Calculated properties

Ga3Te2S (space group C2/m), (20-1) surface; r2SCAN+rVV10; ionization energy: 5.2 eV
LaSI (space group Pbca), (100) surface; r2SCAN; surface energy: 0.2 J/m2
Li11Mg2Ga5Al6O24 (space group C2/m); G0W0 from r2SCAN (with r2SCAN's spin-orbit coupling added); computed least direct gap by G0W0 with spin-orbit coupling: 8.07 eV
KTi5O8 (space group Cm); r2SCAN; largest atomic moment: 0.65 μB; magnetisation: 0.14 T; size of the spin polarisation at Fermi level: 97 %
Ti2AuC (space group P-3m1), (0001) surface; r2SCAN (remark: on (0001), O next to Au, H to Au and Ti); energy of H2O's fragments side by side in r2SCAN: 1.09 eV
Zr4PbC3 (space group P63/mmc); r2SCAN; formation energy: -0.9 eV/atom
SrLaAlGeO6 (space group F-43m); r2SCAN; volume: 11 Å³/atom
TlB4O6 (space group R-3); r2SCAN; formation energy: -2.2 eV/atom
KTh2(PO4)3 (space group P213); r2SCAN; density: 3.99 g/cm³; cohesive energy: 6.24 eV/atom; vs experiment: KTh2(PO4)3 (monoclinic, Cc): density 5.451 g/cm³ (X-ray diffraction)
Hf10Ge4Si8SbTe (space group Pmmn); r2SCAN; volume: 18 Å³/atom
PbPdTe2F2 (space group R-3m); r2SCAN; volume: 23 Å³/atom
Sc8SbO4(AsO4)7 (space group I-42m); r2SCAN; shear modulus: 73 GPa; Young's modulus: 190 GPa
BaAl2 (space group Imma); r2SCAN; net magnetic moment: 0.0 μB/atom
CuMn14Se14At (space group I-4); r2SCAN; volume: 25 Å³/atom
MgBe3Po2Te2 (space group P-4m2); r2SCAN+rVV10; formation energy: -0.4 eV/atom
Bi3GaO6 (space group Cmc21); r2SCAN+rVV10; formation energy: -1.5 eV/atom
Zr4CAs (space group Cmc21); r2SCAN; bulk modulus: 127 GPa
Rb2AlBO4 (space group F-43m); G0W0 from r2SCAN; least direct gap by G0W0 from r2SCAN: 7.82 eV; excess of the least direct gap over the band gap by G0W0 from r2SCAN: 0.01 eV
Na3Dy4CuPd24O32 (space group R3); r2SCAN; volume: 12 Å³/atom
(210)-oriented ZnAlReO3N surface (space group P-4m2); r2SCAN (remark: may be polar); surface energy: 1.8 J/m2
Ba2HfZrN4 (space group I-4); r2SCAN; volume: 19 Å³/atom
Mg2RuF6 (space group P42/mnm); r2SCAN; net magnetic moment: 0.0 μB/atom
Sc4ZrN4 (space group I4/m), hydrogen interstitial defect (H(i)); r2SCAN; binding energy of one added H atom: 0.66 eV; volume that one added H atom takes up: -0.5 Å³; change of the cell's net moment with one H atom added: 0.00 μB
KMgZrF7 (space group Cmcm); r2SCAN; net magnetic moment: 0.0 μB/atom